Calculated properties

## wurtzite ZnO [P63mc], Al on Zn's site next to Cu on Zn's site, charge +1, spin 1/2, about Cs symmetry, nucleus: Zn with 4 O at 1.97 to 1.99 Å, 3.18 Å from the atom with the most spin, mean of 2 alike
DD-PBE0 on HSE06 geometries results
quadrupole coupling constant of ⁶⁷Zn: -3.04 MHz
net spin within the atom's Voronoi cell: 0.001 electrons